DFT results

InP (indium phosphide), H_i, charge 0, spin 1/2, about C3v symmetry, nucleus: P with 4 In at 2.55 to 2.56 Å, 6.49 Å from the atom with the most spin, mean of 3 alike / HSE (remark: this charge is never the stable one; the isotropic part lacks core polarization) / isotropic component of the phosphorus-31 hyperfine tensor 42.6 MHz / axial hyperfine parameter b of phosphorus-31 (with A∥ = a + 2b) 4.78 MHz
zinc-blende GaP in F-43m, Pt on Ga's site, charge -2, spin 1/2, about Cs symmetry, nucleus: P with 4 Ga at 2.35 to 2.38 Å, 5.87 Å from the atom with the most spin, mean of 4 alike / r2SCAN on HSE06 geometries (remark: the isotropic part lacks core polarization) / isotropic component of the phosphorus-31 hyperfine tensor 57.0 MHz / axial hyperfine parameter b of phosphorus-31 (with A∥ = a + 2b) 8.23 MHz
low quartz (silica), Zr_Si–P_Si complex, charge 0, spin 1/2, about C1 symmetry, nucleus: P with 4 O at 1.58 to 1.73 Å, part of the defect and with the most spin / r2SCAN on HSE06 geometries (remark: this charge is never the stable one; the isotropic part lacks core polarization) / isotropic component of the phosphorus-31 hyperfine tensor 3326 MHz / axial hyperfine parameter b of phosphorus-31 (with A∥ = a + 2b) 147 MHz
4H-silicon carbide, vanadium at the silicon position paired with phosphorus at the carbon position, 4H polytype, charge +1, spin 1/2, on the quasi-cubic site of C and the quasi-cubic site of Si, about Cs symmetry, nucleus: P with 3 Si at 2.17 Å and 1 V at 2.31 Å, part of the defect, 2.31 Å from the atom with the most spin / DD-PBE0 on HSE06 geometries (remark: the isotropic part lacks core polarization) / isotropic component of the phosphorus-31 hyperfine tensor -72.2 MHz / axial hyperfine parameter b of phosphorus-31 (with A∥ = a + 2b) -2.36 MHz
hafnon (hafnium silicate), Ti_Hf–P_Si complex, charge 0, spin 1/2, about C2v symmetry, nucleus: P with 4 O at 1.52 to 1.56 Å, part of the defect, 3.22 Å from the atom with the most spin / DD-PBE0 on HSE06 geometries (remark: the isotropic part lacks core polarization) / isotropic component of the phosphorus-31 hyperfine tensor -0.62 MHz / axial hyperfine parameter b of phosphorus-31 (with A∥ = a + 2b) -0.94 MHz
GaN (gallium nitride), P_N–Fe_Ga complex, charge -1, spin 2, about Cs symmetry, nucleus: P with 3 Ga at 2.20 Å and 1 Fe at 2.25 Å, part of the defect, 2.25 Å from the atom with the most spin / PBEsol on HSE06 geometries (remark: the isotropic part lacks core polarization; in a test radical the isotropic part was over 25% off the all-electron value) / isotropic component of the phosphorus-31 hyperfine tensor 68.1 MHz / axial hyperfine parameter b of phosphorus-31 (with A∥ = a + 2b) 6.09 MHz
sinoite (disilicon dinitride oxide), P_Si–F_O complex, charge +1, spin 1/2, about C1 symmetry, nucleus: P with 3 N at 1.64 to 1.65 Å, part of the defect and with the most spin / PBEsol on HSE06 geometries (remark: the isotropic part lacks core polarization; in a test radical the isotropic part was over 25% off the all-electron value) / isotropic component of the phosphorus-31 hyperfine tensor 1756 MHz / axial hyperfine parameter b of phosphorus-31 (with A∥ = a + 2b) 158 MHz
zinc-blende SiGe in F-43m, P on Ge's site next to interstitial O, an ordered alloy, charge 0, spin 1/2, about Cs symmetry, nucleus: P with 1 O at 1.59 Å and 3 Si at 2.31 to 2.32 Å, part of the defect and with the most spin / r2SCAN on HSE06 geometries (remark: this charge is never the stable one; probably depends on the cell's size; sensitive to the k-mesh; the isotropic part lacks core polarization) / isotropic component of the phosphorus-31 hyperfine tensor 335 MHz / axial hyperfine parameter b of phosphorus-31 (with A∥ = a + 2b) 35.7 MHz